Formula	Space group	Case	Functional	Result
Ge2LaNdNi4Sb2	Imma, orthorhombic	-	PBEsol+DMFT	largest lasting moment of a d shell in the paramagnet 0.066 μB; largest instantaneous moment of a d shell 0.980 μB; mass enhancement of the quasiparticles 1.225
CoRhAs2	P21/m	(010) surface, 7.0 Å film	PBEsol+DMFT	largest lasting moment of a d shell in the paramagnet 0.188 μB; largest instantaneous moment of a d shell 1.431 μB; mass enhancement of the quasiparticles 1.250
hexagonal barium titanate	P6_3/mmc, hexagonal	substitutional copper on the titanium site (Cu_Ti) (site 1 of 2), on 1 of 6 sublattice sites	PBEsol+DMFT	largest lasting moment of a d shell in the paramagnet 0.432 μB; largest instantaneous moment of a d shell 0.936 μB
Fe4Co8In3Ga	Pm-3m	-	PBEsol+DMFT	largest lasting moment of a d shell in the paramagnet 2.709 μB; largest instantaneous moment of a d shell 2.871 μB